DFT results

At the r2SCAN ΔSCF on r2SCAN+rVV10 geometries level, a C atom (in C2H4Al; bonded to 2 H, C and Al; one of 2 alike) of the adsorbed product of the step O-AlEt2* → O-Al(CH2CH2)* + C2H6 (earlier: AlEt3 monomer binds at O-H and loses Et as C2H6) on (101)-oriented α-cristobalite SiO2 with a single-silanol surface concentration of 4.9 × 10¹⁴ cm⁻² (adsorbed at a surface density of 0.61 × 10¹⁴ per cm²) (remark: its lab check passed, but had no case like this; the product may have lower forms) shows a C 1s binding energy (referenced to the vacuum level of the adsorbate-free surface, calibrated to one measured line) of 288.39 eV. At the RPBE//r2SCAN+rVV10 level, the ligand transfer F* + AlCl(CH3)2 → Cl* + AlF(CH3)2, which hands Cl to a top Zr atom (originally bonded to 6 F) on (-111) face of β-ZrF4 (1.80 nm² surface cell) (remark: r2SCAN+rVV10 missed its lab check on barriers; a barrierless path may exist; a higher saddle may lie on the way; a lower path may exist) shows an activation barrier relative to the adsorbed state of 0.41 eV, a transition state energy with respect to the separated reactants of 0.36 eV, a barrier for the reverse step, starting from the adsorbed products of 0.30 eV and an overall barrier height with desorption, max(Ej − Ei) for state j after state i of 0.41 eV.